When a nitrogen–silicon divacancy (VN–VSi) in beta-Si$_{3}$N$_{4}$ (charge +1, spin 1, on the N site with 3 Si at a mean 1.73 Å, about C1 symmetry, nucleus: N with 2 Si at 1.64 Å, 3.09 Å from the atom with the most spin) is calculated with r2SCAN on HSE06 geometries (remark: in a test radical the isotropic part was over 25% off the all-electron value), the isotropic hyperfine parameter A$_{iso}$ of ¹⁴N is 16.2 MHz and the ¹⁴N dipolar HFCC A$_{dip}$ (A∥ = A$_{iso}$ + 2A_dip) is 3.17 MHz.
We ran DFT-HSE06 on substitutional phosphorus on the nitrogen site (PN) in alpha-GaN (charge +1, spin 1/2, about C1 symmetry, nucleus: N with 4 Ga at 1.93 to 1.97 Å, 3.2 Å from the atom with the most spin) and found that its isotropic hyperfine parameter A$_{iso}$ of ¹⁴N is 6.67 MHz, its ¹⁴N dipolar HFCC A$_{dip}$ (A∥ = A$_{iso}$ + 2A_dip) is 4.88 MHz, its net spin within the atom's Voronoi cell is 0.092 electrons, its s-projected spin magnetization within the atom's PAW sphere is 0.004 electrons and its atomic p spin population ρ$_{p}$ (PAW sphere) is 0.067 electrons.